DFT results

the Mo adatom on Si-terminated C11b MoSi2(101), ideal cut, lowest-energy termination by r2SCAN (remark: not checked against measurements; a lower path may exist; this ideal face wouldn't be stable in equilibrium) → hop-rate prefactor across [010] (Vineyard, harmonic approximation) 16 THz, imaginary frequency of the transition state across [010] (absolute value) 2.3 THz